As hopping along Si⁴⁺-O-Si⁴⁺ in amorphous SiO2, model A (across 12: Si-O-Si 129°)
functional: HSE
defect formation energy relative to the atom in c-Si: 2.70 eV

a-Ti0.50Si0.50/Si contact sample 17 with interstitial P in the film (site 3, neighbors: 4 Ti, 4 Si)
functional: HSE06+SOC
segregation energy relative to the bulk: -0.84 eV
n-SBH change: 0.023 eV

2-fold supercell of the Σ7(123) GB in Mo with S_Mo at the tight site
functional: r²SCAN
segregation energy per point defect: -2.17 eV
boundary energy γ: 1.09 J m-2
excess volume ΔV/A: 0.541 Å

B for Ge in plane 1 (site 6, with 1 Ti, 1 Ge and 2 Si as neighbours) at a contact of amorphous Ti0.50(Si,Ge)0.50 on Si0.5Ge0.5, wide sample 6
functional: r²SCAN (our DFT code, on VASP's structure)
segregation energy relative to the bulk: 0.21 eV
n-SBH change: 0.062 eV

O/Mo(1 ML)/Ag(111)
functional: the mean of r²SCAN and BEEF-vdW
ΔE_ads(O, θ = 1/4 ML): -4.70 eV
O adsorption energy (θ = 1/4 → 1/2 ML): -4.58 eV
differential O adsorption energy from 1/2 to 1 ML: -3.88 eV
work function change at 1/4 ML: -0.53 eV
surface-normal vibrational wavenumber of O at 1/4 ML: 427 cm-1
energy change on swapping the surface and subsurface layers under oxygen: 1.7 eV/atom

aluminum substituted for silicon at site 5 (next to 2 Ti and 3 Si) in atomic layer 1 of wide sample 9 of an amorphous Ti0.50Si0.50 contact on silicon
functional: r²SCAN (VASP, unrelaxed, cutoff ev: 450, datasets: semicore)
segregation energy relative to the bulk: -1.05 eV
n-SBH change: 0.071 eV

oxidative addition of the H3Si–SiH3 bond to SiF(OH)
functional: CCSD(T) at the basis limit
insertion TS energy relative to isolated reactants: 123.34 kJ/mol
energy of reaction: -106.09 kJ/mol

B migration along Si²⁺-O-Si⁴⁺ at the Si(001)/SiO2 interface under -1.2% strain (model A, across site 19, Si-O-Si angle 144°)
functional: HSE
energy change ΔE of the diffusion jump: 0.400 eV

Sn for Ge in plane 1 (site 3, with 3 Ti, 1 Ge and 2 Si as neighbours) at a contact of amorphous Ti0.62(Si,Ge)0.38 on Si0.5Ge0.5, sample 3
functional: HSE06+SOC
segregation energy relative to the bulk: 0.02 eV
n-SBH change: -0.007 eV

Ge hopping along CH2(for O)-Si⁴⁺-CH2(for O) at a Si(110)/SiO2 interface, model D (around 6: Si-O-Si 127° and 123°)
functional: HSE06 (VASP, on relaxed structures, arrangements: 3, test path: True)
E_mig: 0.36 eV

P for Ge in plane 2 (site 3, with 1 Ge and 3 Si as neighbours) at a contact of amorphous Ti0.33(Si,Ge)0.67 on Si0.5Ge0.5, sample 3
functional: r²SCAN
change in volume relative to the undoped structure: -4.93 Å^3
energy remaining after the dopant is removed: 0.00066 eV
unsigned residual change in volume following dopant removal: 0.29 Å^3

S for Ge in plane 5 (site 3, with 1 Ge and 3 Si as neighbours) at a contact of amorphous Ti0.50(Si,Ge)0.50 on Si0.5Ge0.5, sample 4
functional: r²SCAN
change in volume relative to the undoped structure: 9.17 Å^3
energy remaining after the dopant is removed: -0.00065 eV
unsigned residual change in volume following dopant removal: 0.94 Å^3